Within r2SCAN, ZnNi4O5 (space group I4/m, no. 87) is found to have a highest magnetic moment on any atom of 1.58 μ_B, a μ0M of 0.00 T and an energy of the lowest non-ferromagnetic order relative to the ferromagnetic state of -140 meV per magnetic atom.
Within r2SCAN+U, double perovskite barium nickel tungstate is found to have a highest magnetic moment on any atom of 1.73 μ_B, a μ0M of 0.00 T and an energy of the lowest non-ferromagnetic order relative to the ferromagnetic state of -12 meV per magnetic atom. When Ba2NiWO6 (Fm-3m) is measured, the ordered moment is 2.3 μB (perovskite, for Ni, neutron diffraction).